DFT results

In3GaTe2Se2 (R3m), -1.2% biaxial strain in the (0001) plane | PET-OMat-S+D3(BJ) (machine-learned potential) | mean atomic volume 30.3 Å³ per atom
K₂SrCdSb₂ (P4̄m2, #115) | r²SCAN | electron band mass 0.13 m0
MgAlGaHfO₆ (R3, #146) | PBEsol | G_VRH 90.03 GPa | Young's modulus (Voigt–Reuss–Hill average) 232.9 GPa | stiffness matrix element C11 351.7 GPa | stiffness matrix element C12 161.2 GPa | stiffness matrix element C13 104.3 GPa
Ag₅Cu₂Au (Amm2, #38) | TM | mean density of states in a window of roughly ±0.4 eV centred on E_F 0.277 states/eV per atom
NaZrPO5 (C2/c), +3.6% biaxial strain in the (001) plane | GAM (remark: doubtful) | imaginary part of the refractive index at 193 nm 0.686
TaNbN₂ (Imm2, #44) | SCAN | hole eff. mass (directional harmonic avg.) 0.174 m0
CsScZnF₆ (P312, #149) | PBEsol | G_VRH 12.89 GPa | Young's modulus (Voigt–Reuss–Hill average) 34.18 GPa | stiffness matrix element C11 65.65 GPa | stiffness matrix element C12 36.69 GPa | stiffness matrix element C13 19.97 GPa
TmInTe₂ (R3̄m, #166) | MACE-MPA-0 (machine-learned potential) (remark: without LO-TO splitting) | maximum zone-center phonon frequency (no LO-TO splitting) 137 cm⁻¹
Co₃Ni₄ (R3, #146) | WC | mean density of states in a window of roughly ±0.2 eV centred on E_F 1.117 states/eV per atom | near-E_F spin polarization -71.78 % | highest spin moment of any atom 1.642 μB
PtMo₂Se₂Te₄ (P6̄m2, #187) | r2SCAN+rVV10 | mean density of states in a window of roughly ±0.2 eV centred on E_F 0.357 states/eV per atom
PtV2SnS8 (P2/m) | r2SCAN+D3(BJ) | mean atomic volume 19.3 Å³ per atom
Co₆CuAg (Pmm2, #25), under 10 GPa | LDA | total magnetic moment per atom 1.19 μB/atom
Sr₃MgFe₂O₉ (P3̄m1, #164), at the lattice parameters of Ba₃MgFe₂O₉ | PBEsol | highest spin moment of any atom 2.291 μB
coesite (SiO₂) (C2/c, #15), +1.6% biaxial strain parallel to (010) | evGW@r2SCAN | calculated E_gap 9.52 eV [experiment: unstrained SiO2 (α-quartz, P3121): band gap 8.9 eV]
Bi₂S₃ (P31c, #159), +0.8% biaxial strain parallel to (0001) | HSE06 | cell parameter a 9.385 Å | lattice constant c 7.122 Å | density ρ 6.286 g cm⁻³ | mean NN distance 2.549 Å | shortest center-to-vertex distance in the S coordination polyhedron 2.520 Å | first-shell S bond distance (max.) 2.941 Å [experiment: unstrained Bi2S3 (bismuthinite, Pnma): density 6.81 g/cm³ (mineral, from specific gravity)]
Cr₅B₃ (I4/mcm, #140), [001], [100] shear strain component = +3.38% | HSE06 | mean density of states in a window of roughly ±0.4 eV centred on E_F 0.518 states/eV per atom | E_strained − E_unstrained 7.498 meV/atom | shearing stress (τ) 8.009 GPa
NaGaCl₃Br (Cm, #8), [010] axis strained uniaxially by -3.6% | r²SCAN | first-shell Br bond distance (max.) 2.329 Å
Ti₄Al₃ (P6/mmm, #191), [112̄0] axis strained uniaxially by +1% | HSE06 | calculated E_gap 0.00 eV
K₂CuC₂O₆ (Fdd2, #43) | r²SCAN | total magnetic moment per atom 0.09 μB/atom
Ca₃Mg (Cmcm, #63), [001] axis strained uniaxially by -0.75% | r²SCAN | mean density of states in a window of roughly ±0.2 eV centred on E_F 1.065 states/eV per atom | axial stress under uniaxial loading (tensile positive) -0.144 GPa
Sb₂InSn (P4/mmm, #123), -3% biaxial strain parallel to (001) | PBEsol+D3(BJ)-ATM+SOC | calculated E_gap 0.00 eV
ZrRuCoIn (F-43m) | r2SCAN-L | mean density of states in a window of roughly ±0.2 eV centred on E_F 0.182 states/eV per atom | mean carrier speed at the Fermi energy 3.031 10⁵ m/s
La₈Sb₂Te₄SeS (C2/m, #12) | HSE06 | calculated E_gap 0.00 eV
Sr₃Ta₂O₈ (R3̄m, #166) | r²SCAN | electron band mass 0.44 m0